compound  space group  system  functional  remark  result
Co₅Si₃  P6₃/mcm  Fe replacing Co (8-fold site), substitution level 1/20  r2SCAN+rVV10  doubtful: the cells may be in different spin or electronic states, so their differences needn't come from the stated change  electronic DOS in a window of about ±0.4 eV centered on the Fermi energy 0.523 states/eV per atom; spin polarisation of the electronic states near the Fermi level -45.89 %; total magnetization of the cell 20.26 μ_B; maximum site-projected spin moment 1.649 μ_B
AuPt₈  I4/mmm  Pd replacing Pt (next to 1 Au and 11 Pt), substitution level 1/24  r²SCAN  -  substitution energy E_sub -0.13 eV
Pt₂RbSe₃  R3̄m  -  DSH  -  calculated widest gap in the density of states around E_F 1.974 eV; calculated gap between the highest occupied and lowest unoccupied levels 1.974 eV
ordered Sn₀.₄Si₀.₂Ge₀.₄  P1  neutral Sn self-interstitial, 30-atom supercell, elemental reference states  DFT-LDA  -  formation energy E_f 3.15 eV
BaNbP2O8  P-3m1  Si substituting for P, 1 in 6  r2SCAN+SOC  -  electronic DOS in a window of about ±0.4 eV centered on the Fermi energy 0.336 states/eV per atom
ZrSSe  Pmn2₁  -  HSE06+D3  -  calculated min. direct gap 1.525 eV
AuLa₂LiO₂Se₂  P4̄m2  -  GGA-PBEsol  -  atomic volume 18.6 Å³/atom
Al₃RuNb₂  P6₃/mmc  (101̄0) face, 8.9 Å thick  GGA-PBEsol  -  electronic DOS in a window of about ±0.2 eV centered on the Fermi energy 0.620 states/eV per atom